Simulation summary

Crystal; Space group; System; Functional; Remark; Result
amorphous In-Ga-Zn-O (In:Ga:Zn = 5:1:3); -; "In atom (bonded to 6 O; 3.46 Å from the defect) at interstitial H (charge -1; as H on metal; nearest metals Zn at 1.7 Å, In at 2.0 Å, In at 3.0 Å, Zn at 3.1 Å and In at 3.5 Å)"; r²SCAN; "such values missed their lab check, which had only other elements; a learned potential made the glass; usually not the lowest form at this charge"; "C_Q(¹¹⁵In) -139 MHz; asymmetry ηQ of the quadrupole coupling tensor 0.33"
gaseous Mo(CO)5; -; name: pentacarbonylmolybdenum; PBE0-D3(BJ)//ωB97X-D3(BJ); -; "vertical ionisation energy (VIE) 8.52 eV; IP_ad 8.30 eV"
Hf_W–V_S complex in free-standing monolayer 2H-WS2; -; -; dielectric-dependent range-separated hybrid r2SCAN; "depends on the cell's size; such values missed their lab check"; "ε(0/+) − Ev 0.17 eV; Ec − ε(0/+) 2.76 eV; charge-state transition energy E(+1/0) on the absolute vacuum scale -6.26 eV"
InGaZnO4 (amorphous, low density, 5.53 g/cm³); -; "O atom (neighbours In at 2.12 Å (which has 4 O), In at 2.13 Å (5 O), In at 2.16 Å (5 O), Zn at 2.29 Å (4 O); 2.56 Å from the defect) at interstitial H (charge -1; as H on metal; nearest metals Zn at 1.6 Å, In at 2.0 Å, Zn at 3.2 Å, Zn at 3.3 Å and In at 3.7 Å)"; LAK ΔSCF on r2SCAN geometries; "not checked against measurements; a learned potential made the glass; usually not the lowest form at this charge; without the cell's charged background, about 0.2 eV higher per unit of positive charge"; EB(O 1s) − ⟨EB(O 1s, defect-free film)⟩ -0.85 eV
gas-phase reaction InF3(py) → InF3 + pyridine; -; py: pyridine; ωB97M(2)//PBE0-D3(BJ); this method missed its lab check; bond dissociation energy at 298 K (as an enthalpy) 155.4 kJ mol⁻¹
the gas-phase reaction In(allyl)Me2 → InMe2 + allyl; -; -; PBE0-D3(BJ); -; "shortest In-C distance to the leaving ligand in the reactant 2.201 Å; d_max(In-C) to the leaving ligand in the reactant 3.384 Å; total Wiberg-Mayer bond order to the dissociating ligand 0.90; k_rel (relaxed force constant) of the bond undergoing dissociation 157 N/m; Bader fragment charge of the leaving ligand before dissociation -0.45 e; electronic dissociation energy with fragments kept at their geometries in the reactant 252 kJ mol⁻¹"
TaP; I41md; free-standing 0.5 nm thick (100) film, 3 atomic layers, 300 K, current along [001]; r²SCAN; "not checked against measurements; magnetic here, unlike the bulk, perhaps spuriously"; "ballistic conductance per unit width for a Fermi level shift of -0.2 eV 1.59 G₀/nm; ballistic conductance per unit width for a Fermi level shift of -0.1 eV 1.57 G₀/nm; ballistic conductance per unit width for a Fermi level shift of +0.1 eV 1.28 G₀/nm; ballistic conductance per unit width for a Fermi level shift of +0.2 eV 1.25 G₀/nm"
free-standing (001) slab of antipolar orthorhombic (Pbca) HfO2 with 6 cation layers; -; Miller indices referred to a 10.0 × 5.2 × 5.0 Å cell, under +3% biaxial strain, clean surfaces; r2SCAN+rVV10; not checked against measurements; "mean cation Bader charge QB in cation layer 1 from the surface, averaged over the upper and lower faces 2.56 e; mean cation Bader charge QB in cation layer 2 from the surface, averaged over the upper and lower faces 2.66 e; mean cation Bader charge QB in cation layer 3 from the surface, averaged over the upper and lower faces 2.67 e"
dissociative attachment process e + HfS2 → S⁻ + HfS in the gas phase; -; -; B2GP-PLYP-D3(BJ)//ωB97X-D3(BJ); not checked against measurements; Eth (thermochemical, 0 K) 2.59 eV
the reaction P2* → 2 P* on Si-terminated tetragonal WSi2(112); -; -; RPBE//rev-vdW-DF2; "not checked against measurements; the surface itself rearranges"; reaction energy with each species adsorbed separately -0.31 eV
Mo(110) with an adatom; -; reaction Mo(acac)* + Hacac(g) → Mo(acac)2* + 0.5 H2(g) at the added Mo atom (originally bonded to 4 Mo), 1.75 nm² cell; r2SCAN+rVV10; "not checked against measurements; a state may be metastable"; ΔE of ligand uptake -4.39 eV
initially bare amorphous Al2O3, after replacing 2.7 O per nm² by 2 Cl each; -; removal of one surface atom as AlCl3(g), 1.11 nm² cell; r2SCAN+rVV10; "not checked against measurements; a rebuilt layer, which a real surface needn't reach; an upper bound; one patch of a glass that a learned potential made"; removal energy at the easiest site found, with any ligands taken from the surface 4.53 eV
adsorbed cyclo[C(CH2)CHCHCHCH] on the Ni-terminated δ-Ni2Si(100) surface (axes b < a < c); -; -; detailed balance with unit sticking on rev-vdW-DF2; this method missed its lab check on binding energies; "log10 of the rate constant for desorption in s⁻¹ at 200 °C -10.8; log10 of the rate constant for desorption in s⁻¹ at 300 °C -5.8; log10 of the rate constant for desorption in s⁻¹ at 400 °C -2.3"
amorphous In-Ga-Zn-O (In:Ga:Zn = 3:1:2); -; Zn atom (bonded to 4 O at 1.92 to 2.03 Å), defect-free, melt-quenched sample 7; HSE06 on r2SCAN geometries; "such values missed their lab check; a learned potential made the glass"; ⁶⁷Zn quadrupole coupling C_Q (eQV_zz/h) 18.3 MHz
gaseous HfCl3(NHMe); -; name: trichloro(methylamido)hafnium; ωB97M-V//ωB97X-D3(BJ); -; "Hf 5d contribution to the orbital occupied by the extra electron at the optimized anion geometry 59 %; Hf 6s contribution to the orbital occupied by the extra electron at the optimized anion geometry 26 %; Cl 3p contribution to the orbital occupied by the extra electron at the optimized anion geometry 5 %; share of the attached electron's orbital in the relaxed anion not accounted for by the isolated atoms' occupied shells 7 %; root-mean-square radius of the excess electron's orbital at the optimized anion geometry 1.8 Å"
tetragonal NbP; I41md; [010](001) slip, d = 1.91 Å between the atomic planes on either side of the cut; RPBE on r2SCAN geometries; not checked against measurements; γus (normal relaxation only) 2039 mJ/m²
reaction Ti(N(CH3)2)2CpN* + H* → Ti(N(CH3)2)CpN* + HN(CH3)2* on N/Ti-terminated TiN(100); -; -; rev-vdW-DF2; -; "d(Ti–N) at the transition state for the bond being cleaved 2.88 Å; dTS(N-H), forming bond 1.42 Å; magnitude of the imaginary vibrational wavenumber at the saddle point, slab kept rigid 992 cm-1; net atomic Bader charges summed over the adsorbate in the transition state -0.79 e; ZPVE correction to the forward barrier height 0.02 eV"
wurtzite InN; -; substitutional F impurity at the N site (F_N), q = +2, w/o free-carrier scattering, directional avg.; r2SCAN + T-matrix and Boltzmann transport; "this method missed its lab check on dopants that give free carriers; the defect's scattering is probably a little low"; "threshold defect concentration (10% decrease in lattice thermal conductivity κ_lat, 300 K) 5.6e+18 per cm³; threshold defect concentration (50% decrease in lattice thermal conductivity κ_lat, 300 K) 8.2e+19 per cm³"
α-Ga2O3; R-3c; substitutional Ge impurity at the Ga site (Ge_Ga), in the q = +1 charge state; r²SCAN; -; "Ge–O distance to the 3 nearest O neighbors 1.87 Å; Ge–O stretching force constant for the 3 nearest O neighbors 9.2 eV/Å²; Ge–O distance (4th to 6th nearest O atoms) 1.98 Å; radial spring constant between germanium and the 4th to 6th closest oxygen atoms 3.1 eV/Å²"
interstitial N at the (011) twin boundary in MnP-type NiSi; -; 3.01 solute atoms per nm²; LAK + Landauer transport; "the same calculation in r2SCAN missed its lab check on pure metals' clean boundaries; the solute changed the boundary's structure; may not be converged"; "solute-induced increase in specific grain boundary resistance 0.17 fΩ m²; resistance–area product (RA) 2.05 fΩ m²; mean reflection coefficient for electrons 53.5 %; ballistic Landauer conductance per unit area 0.2607 ×10¹⁵ S/m²"
wurtzite CdS; P63mc; substitutional Ta impurity at the Cd site (Ta_Cd); HSE; "spin-orbit coupling matters here, and is left out; less sure for a partly filled d or f shell"; "ε(2+/3+) − Ev 0.97 eV; Ec − ε(2+/3+) 1.25 eV; ε(+/2+) − Ev 1.47 eV; Ec − ε(+/2+) 0.75 eV"
H/Si(100)-(2×1) (1 ML, one H per dimer atom); -; "C atom (in C3CoNO4; bonded to O and Co; one of 3 alike) of reacted Co(CO)3(NO) (inserted into a surface Si-Si bond), surface coverage 0.85 nm⁻²"; HSE06 ΔSCF on r2SCAN+rVV10 geometries; "not checked against measurements; other products may be lower; less sure, as electrons probably drifted into a level that the hole pulls down"; binding-energy shift ΔEb of the C 1s photoemission peak, taking C attached to both O and Co in gas-phase Co(CO)3(NO) as zero -2.06 eV
amorphous In-Ga-Zn-O (In:Ga:Zn = 1:3:6); -; "Zn atom (bonded to 3 O; to 4 O without the defect; 2.29 Å from the defect) at an O vacancy holding one H (charge -1; as H on metal; the missing O was bonded to 1 In, 1 Ga and 2 Zn; nearest metals Ga at 1.9 Å, Zn at 2.0 Å, Zn at 2.3 Å, In at 2.9 Å and Zn at 3.5 Å)"; r²SCAN; "not checked against measurements; a learned potential made the glass; it may ionize in a larger cell; metals trap two of the electrons, and in HSE06 such forms are almost never as stable as charge +1; without the cell's charged background, about 0.2 eV higher per unit of positive charge; with the core hole its sign may differ"; "initial-state Zn 1s core-level binding energy shift relative to the Zn average in the defect-free film 0.49 eV; initial-state zinc 1s core-electron binding energy minus that of the same atom without the defect 0.86 eV"
Ir(111), with a quarter layer of O in fcc hollows (2×2); -; "surface O atom (bonded to Ir, and to C of the adsorbate; 0.8 Å above the adsorbate-free surface's top heavy atom) beside intact adsorbed hexafluoroacetylacetone (enol), coverage 0.98 per nm²"; RPBE ΔSCF on r2SCAN+rVV10 geometries; "its lab check passed, but had no case like this; a bond of the surface opens"; O 1s binding energy (referenced to the Fermi level, calibrated to one measured line) 530.46 eV